According to HSE, hexagonal ScAl2 (P63/mmc) has an electronic DOS in a window of about ±0.4 eV centered on the Fermi energy of 0.466 states/eV per atom.
According to r²SCAN, TaNbS4 (P2/m) (remark: doubtful: it includes the strain energy of another functional's geometry) has a mixing energy relative to TaS2 and NbS2 in the R-3m structure of -3.578 meV atom⁻¹.
According to r²SCAN, orthorhombic NbMo4 (010) (Fmmm) (slab thickness = 6.7 Å) has an electronic DOS in a window of about ±0.2 eV centered on the Fermi energy of 0.891 states/eV per atom.
At the rVV10 level, Bi substituting for Mo in WMoS2Te2 (R3m) (1 in 4) (remark: doubtful: the moment doesn't fit the electron count, so bands are partly filled on this k-mesh) shows a M_tot per cell of 0.556 μ_B and a largest local spin magnetic moment μ_spin of 0.083 μ_B.